Simulation summary

(101) surface of α-cristobalite SiO2 with 4.9 Q³ silanols per nm², reaction O-SiH2(NHtBu)* + iPrOH → O-SiH2(OiPr)* + tBuNH2 (co-reactant's ligand exchange; following O-H* + SiH2(NHtBu)2 → O-SiH2(NHtBu)* + tBuNH2; the grafted Si is bonded to one O of the surface), 1.63 nm² cell | r2SCAN+rVV10 | position of the slab's highest filled level on the vacuum scale following the reaction and release of any volatile product -7.45 eV | lowest unoccupied orbital energy of the slab on the vacuum scale after the step, once any gaseous product has left -0.99 eV | μ_after − μ_before for the surface in this step (per cell, outward component, without any gaseous product) 0.17 e Å
Si(111) with a monolayer of H (one on each outermost Si atom), etch step H2O2(g) → H2O (near the surface, with no covalent bond to it) + O (on a further Si), with the surface's Si-Si parted, and Si-H formed (the first reaction of H2O2 near the Si-Si back bond of (*Si)3Si(OH)), 1.15 nm² cell | r2SCAN+rVV10 (remark: its k-points omit Γ, so the gap may be too wide) | position of the slab's highest filled level prior to reaction, with the vacuum level set to zero -4.98 eV | energy of the lowest unoccupied state of the initial slab, referenced to vacuum -3.56 eV
β-Si3N4(0001) with a mixed termination of 6.0 OH nm⁻² and 6.0 NH nm⁻², etch step (*N)2(*NH)Si(OH) + HF(g) + HF(g) → (*N)(*NH)SiF(OH) + *NH + HF(g) (HF breaking the Si-N back bond (to *N), with a second HF as the proton's relay), 1.50 nm² cell | r2SCAN+rVV10 (remark: one edge is a state of the slab's back; the surface is metastable, as it has a lower form) | position of the slab's highest filled level prior to reaction, with the vacuum level set to zero -6.62 eV | energy of the lowest unoccupied state of the initial slab, referenced to vacuum -1.99 eV | highest occupied orbital energy ε_HOMO of the slab relative to E_vac (post-step, any volatile product removed) -6.41 eV | bottom of the slab's unoccupied states relative to vacuum at the end of the step, with any evolved gas removed -1.77 eV
Ge(100)-2×1 with the dangling bond of every dimer atom saturated by one H, etch step (*Ge)2(*GeH)Ge(OH) + H2O(g) → (*Ge)2Ge(OH)2 + *GeH2 (H2O breaking the Ge-Ge dimer bond), 1.28 nm² cell | r2SCAN+rVV10 (remark: its k-points omit Γ, so the gap may be too wide) | position of the slab's highest filled level prior to reaction, with the vacuum level set to zero -4.93 eV | energy of the lowest unoccupied state of the initial slab, referenced to vacuum -3.54 eV
amorphous InGaZnO4 surface with 6.9 OH groups per square nanometer, reaction OH* + AcOH → OAc* + H2O (surface group's replacement), 1.16 nm² cell | r2SCAN+rVV10 (remark: one patch of a glass that a learned potential made) | ε_HOMO of the starting slab relative to the vacuum level -5.86 eV | E_LUMO of the slab vs. vacuum (before the step) -3.99 eV | outward dipole change Δμ per cell (TS − initial surface) 0.28 e Å
hydroxylated α-Al2O3(0001), with 15.3 bridging OH per nm², reaction O-H* + (O)2SiH(NMe2)* → (O)3SiH* + HNMe2 (later ligand exchange; following O-H* + SiH(NMe2)3 → O-SiH(NMe2)2* + HNMe2 and then O-H* + O-SiH(NMe2)2* → (O)2SiH(NMe2)* + HNMe2; the grafted Si is bonded to two O of the surface), 1.37 nm² cell | r2SCAN+rVV10 | position of the slab's highest filled level on the vacuum scale following the reaction and release of any volatile product -5.99 eV | lowest unoccupied orbital energy of the slab on the vacuum scale after the step, once any gaseous product has left -0.64 eV | μ_after − μ_before for the surface in this step (per cell, outward component, without any gaseous product) -0.20 e Å
clean AlN(10-10) surface, etch step (*F)(*NH)AlF2 → the surface without it + AlF3(g) (AlF3 leaving; once the site has reacted with 3 HF), 0.93 nm² cell | r2SCAN+rVV10 (remark: the initial surface has a lower form) | position of the slab's highest filled level prior to reaction, with the vacuum level set to zero -6.57 eV | energy of the lowest unoccupied state of the initial slab, referenced to vacuum -3.60 eV
clean GaP(001)-2×4 with mixed dimers, reaction H2O(g) → OH* + H* (dissociative adsorption; OH goes to the Ga atom and H to the P atom) at the two atoms of one dimer (bare Ga and bare P), 2.36 nm² cell | r2SCAN+rVV10 (remark: its k-points omit Γ, so the gap may be too wide) | ε_HOMO of the starting slab relative to the vacuum level -4.89 eV | E_LUMO of the slab vs. vacuum (before the step) -3.41 eV